First-principles data

reduced-density amorphous InGaZnO₄ (ρ = 5.24 g cm⁻³), O atom (bonded to 2 In and 1 Ga; 2.88 Å from the defect) at interstitial H (charge -1; as a hydroxyl; nearest metals Ga at 2.5 Å, In at 2.8 Å, Zn at 3.1 Å, Ga at 3.2 Å and Zn at 5.4 Å)
functional: LAK on r2SCAN geometries
remark: such values missed their lab check; a learned potential made the glass; it may ionize in a larger cell; metals trap two of the electrons, and in HSE06 such forms are almost never as stable as charge +1; includes a lasting rearrangement of the glass
C_Q(¹⁷O): 3.69 MHz